DFT results

When a single H trapped at an O vacancy in amorphous In–Si–O with an In:Si cation ratio of 5:1 (averaged over sites, E_F = CBM, ½O2 and ½H2 references) is calculated with DD-PBE0 (remark: a learned potential made the glass; not checked against measurements), the E^f (q = +1) is 3.34 eV.